- reaction Ir(C2H4)2(Cp)* + H* → Ir(C2H4)2* + CpH* on Si-terminated IrSi(011) (axes b < a < c): RPBE//rev-vdW-DF2 (remark: the path may rise further; the barrier may be far too high, as the path may not begin at the reactant's lowest pose; only an estimate, as no saddle converged) activation barrier from the separately adsorbed reactants 1.07 eV
- surface reaction MoO2Br2_ads + Si_ads → MoO2Br_ads + SiBr_ads on Si-terminated Mo5Si3(110): r²SCAN+rVV10//rev-vdW-DF2 (remark: the same calculation in rev-vdW-DF2 missed its lab check) activation barrier from the separately adsorbed reactants 1.19 eV
- elementary step CH3C(O)2CHC(CH3)O* + O* → CH3C(O)2CHC(CH2)O* + OH* on Ir(100): optB88-vdW//rev-vdW-DF2 (remark: the same calculation in rev-vdW-DF2 missed its lab check) activation barrier from the separately adsorbed reactants 0.87 eV
- the reaction AlI3* + CuCl* → AlClI3* + Cu* on Al/Cu-terminated θ-CuAl2(101): r²SCAN+rVV10//rev-vdW-DF2 (remark: the same calculation in rev-vdW-DF2 missed its lab check; the path's real top is probably higher; only an estimate, as no saddle converged; further bonds break past the saddle; the top lies below the separated reactants or products) activation barrier from the separately adsorbed reactants 0.60 eV
- reaction Hf(N(CH3)2)CpN* + H* → HfCpN* + HN(CH3)2* on Hf/N-terminated HfN(100): rev-vdW-DF2 (remark: this method missed its lab check; the saddle is only one stage's, and another may be higher; DFT didn't follow the whole path) activation barrier from the separately adsorbed reactants 2.13 eV
- the reaction Al(C2H5)3F* + RuF4* → Al(C2H5)2F* + Ru(C2H5)F4* on Al/Ru-terminated RuAl(110): optB88-vdW//rev-vdW-DF2 (remark: the same calculation in rev-vdW-DF2 missed its lab check; a bond is so stretched that an adsorbate may be little more than its pieces; the barrier may be far too high, as the path may not begin at the reactant's lowest pose; the path's real top is probably higher; only an estimate, as no saddle converged; further bonds break past the saddle) activation barrier from the separately adsorbed reactants 1.87 eV
- reaction Al(CH3CH(CH2)CH3)2* + ZrCp2Cl2* → Al(CH3CH(CH2)CH3)2Cl* + ZrCp2Cl* on Al-terminated D023-ZrAl3(110): RPBE//rev-vdW-DF2 activation barrier from the separately adsorbed reactants 1.30 eV
- reaction Ti(N(CH3)2)2Cl2* + SiCl3* → Ti(N(CH3)2)2Cl* + SiCl4* on Si-terminated C49-TiSi2(021) (axes a < c < b): RPBE//rev-vdW-DF2 (remark: further bonds break past the saddle) activation barrier from the separately adsorbed reactants 1.21 eV
- reaction Ru(Me-amd)2(CO)2* + H* → Ru(Me-amd)(CO)2* + HMe-amd* on Ru(0001), HMe-amd: N,N'-dimethylacetamidine, Me-amd: N,N'-dimethylacetamidinate: r²SCAN+rVV10//rev-vdW-DF2 (remark: the same calculation in rev-vdW-DF2 missed its lab check; the saddle is only one stage's, and another may be higher; the barrier may be far too high, as the path may not begin at the reactant's lowest pose; DFT didn't follow the whole path) activation barrier from the separately adsorbed reactants 2.10 eV
- reaction Rh(MeCp)(chd)* + O* → Rh(chd)* + cyclo[C(CH3)(O)CHCHCHCH]* on Rh(100), chd: 1,3-cyclohexadiene: rev-vdW-DF2 (remark: this method missed its lab check; an adsorbed state has a lower form, perhaps behind a barrier; the path may rise further; only an estimate, as no saddle converged) activation barrier from the separately adsorbed reactants 0.39 eV
- the reaction Ni(tmeda)(CH3)Cl* + H* → Ni(tmeda)Cl* + CH4* on Al-terminated Ni2Al3(10-11), tmeda: tetramethylethylenediamine: RPBE//rev-vdW-DF2 (remark: a bond is so stretched that an adsorbate may be little more than its pieces; the barrier may be far too high, as the path may not begin at the reactant's lowest pose; only an estimate, as no saddle converged; further bonds break past the saddle) activation barrier from the separately adsorbed reactants 2.35 eV
- the reaction Mo(CH2CHCH2)Cp(CO)2* + H* → Mo(CH2CHCH2)(CO)2* + CpH* on Mo(321) precovered with 10.8 H per nm², 1.67 nm² cell: RPBE//rev-vdW-DF2 (remark: an adsorbate's ring lies on the surface, and has nearly left its metal; the barrier may be too high, as the path starts above the reactants' lowest state; a lower path, on which other bonds change too, may exist; the barrier may be too low, as DFT didn't follow the whole path; DFT didn't follow the whole path) activation barrier from the separately adsorbed reactants 1.39 eV